DFT results

According to transition-state theory on optB88-vdW//r2SCAN+rVV10, the reaction O-H* + Ru(EtCp)2 → O-Ru(EtCp)* + EtCpH (Ru(EtCp)2 = bis(ethylcyclopentadienyl)ruthenium) at a full inhibitor layer of (diethylamino)trimethylsilane (bound by SiMe3(NEt2) + H* → SiC3H9* + C4H11N; 2.8 per nm²) on amorphous SiO₂ surface bearing 4.1 OH groups per nm² (1.45 nm² slab cell, gas phase at 10 Pa) (remark: not checked against measurements; from a constrained structure, not a true saddle; one patch of a glass that a learned potential made; the slab has a lower form; with estimated vibrations) has a log10 of the first-order rate constant for reaction of the adsorbed species, in s⁻¹, at 250 °C of -41.4.